We ran MACE-MPA-0 (machine-learned potential) on orthorhombic ordered InAs<sub>0.8</sub>P<sub>0.2</sub> in Imm2, no. 44 and found that its bulk modulus is 56 GPa. When tetragonal silver metaborate in I-42d, no. 122 is calculated with DFT (PBEsol) (remark: without LO-TO splitting), the highest-frequency Γ mode without LO–TO splitting is 943 cm⁻¹. We ran DFT (PBEsol) on trigonal Zn<sub>2</sub>Hg<sub>4</sub>Se<sub>5</sub>Te in P3m1, no. 156 (+2% biaxial strain in the (10-10) plane) (remark: without LO-TO splitting) and found that its highest-frequency Γ mode without LO–TO splitting is 208 cm⁻¹. We ran r2SCAN meta-GGA on InAl4As4P in R3m and found that its m<sub>h</sub>* (harmonic average over directions) is 0.293 m_e.